{"formula": "ZnAl intermetallic", "sg": "No. 123", "case": "substitutional Cu on the Zn site (Cu(Zn)), 1/16 substitution", "xc": "PBEsol", "remark": "doubtful", "ΔE_sub [eV]": -0.31}
{"formula": "PdZn8 intermetallic", "sg": "No. 139", "case": "substitutional Mg on the Zn site (Mg(Zn)) (next to 2 Pd and 10 Zn), 1/24 substitution", "xc": "HSE06", "remark": "doubtful: it includes the strain energy of another functional's geometry", "ΔE_sub [eV]": -0.14}
{"formula": "dichromium boride", "sg": "No. 140", "case": "substitutional Br on the B site (Br(B)), 1/8 substitution", "xc": "HSE06", "ΔE_sub [eV]": 6.77}
{"formula": "Ag2CdSiSe3Te", "sg": "Cm", "case": "Ga substituting for Cd, 1 in 4", "xc": "PET-MAD-S 1.6 (machine-learned potential)", "ΔE_sub [eV]": 0.81}
{"formula": "TiIrRhIn intermetallic", "sg": "No. 119", "case": "substitutional Mo on the Ti site (Mo(Ti)), 1/8 substitution", "xc": "LDA", "remark": "doubtful: it includes the strain energy of another functional's geometry", "ΔE_sub [eV]": 2.55}
{"formula": "BiO2", "sg": "Pnna", "case": "Ge substituting for Bi (site 1 of 2), 1 in 16", "xc": "vdW-DF-cx", "remark": "doubtful: it includes the strain energy of another functional's geometry", "ΔE_sub [eV]": 0.87}
{"formula": "SrCuO2", "sg": "Cmcm", "case": "N substituting for O (3-fold site), 1 in 16", "xc": "SevenNet-0 (machine-learned potential)", "ΔE_sub [eV]": 3.38}
{"formula": "CrIrGa2 intermetallic", "sg": "No. 225", "case": "substitutional Al on the Ga site (Al(Ga)), 1/16 substitution", "xc": "r2SCAN", "ΔE_sub [eV]": -0.66}
{"formula": "diamond cubic elemental tin", "case": "Pd at a substitutional site (Pd(Sn)), 1/32 substitution", "xc": "HSE06", "remark": "doubtful: it includes the strain energy of another functional's geometry", "ΔE_sub [eV]": 0.85}
{"formula": "hexagonal germanium(IV) oxide", "case": "substitutional Fe on the Ge site (Fe(Ge)), 1/9 substitution", "xc": "mBEEF", "remark": "doubtful: it includes the strain energy of another functional's geometry", "ΔE_sub [eV]": 2.46}
{"formula": "Rb2ThSnS4", "sg": "P2/m", "case": "Cs substituting for Rb (site 2 of 2), 1 in 8", "xc": "PET-OMat-S (machine-learned potential)", "ΔE_sub [eV]": 0.03}
{"formula": "Fr2CdTe2 (francium cadmium telluride)", "sg": "No. 72", "case": "substitutional Cu on the Cd site (Cu(Cd)), 1/6 substitution", "xc": "GAM", "remark": "doubtful: it includes the strain energy of another functional's geometry", "ΔE_sub [eV]": 1.58}